r2SCAN+rVV10 gives the reaction CoCp2 → Co(C5H5)* + C5H5* (dissociative adsorption) on clean iridium (111) surface (1.02 nm² cell) (remark: the saddle covers only a later part of the step; the saddle may be that of another motion) a TS bond length r(Co–C), shortest of 5 bonds broken in the reaction of 1.95 angstrom, a length of the longest of 5 scissile Co–C bonds in the TS geometry of 3.80 angstrom and a ν$_{i}$(TS), lower bound of 92 cm^-1.